DFT results

When a Ga atom (bonded to 4 O at 1.83 to 1.87 Å) (the 3rd highest in coupling of 3 such) in amorphous Ga-Zn mixed oxide with a molar Ga-to-Zn ratio of 2:1 (defect-free, quenched sample 4) is calculated with LAK on r2SCAN geometries (remark: such values missed their lab check; a learned potential made the glass), the gallium-71 quadrupolar coupling C_Q is -10.8 MHz. We ran HSE06 on r2SCAN geometries on a Ga atom (with a share of the trapped electrons; neighbours O at 1.86, 1.90 and 1.91 Å; nearest metal In at 2.61 Å; 1.95 Å from the defect) at an O vacancy with one H 4.2 Å away (charge -1; as H on metal; the missing O was bonded to 2 In and 2 Ga; the metals nearest to the vacant site are In at 1.6 Å, Zn at 1.8 Å, Ga at 1.9 Å, Ga at 3.1 Å and Ga at 3.6 Å) in amorphous phase of In-Ga-Zn-O with 2:3:1 cation stoichiometry (remark: such values missed their lab check; a learned potential made the glass; it may ionize in a larger cell; metals trap two of the electrons, and in HSE06 such forms are almost never as stable as charge +1) and found that its gallium-71 quadrupolar coupling C_Q is -14.5 MHz and its asymmetry parameter of the nuclear quadrupole interaction is 0.54.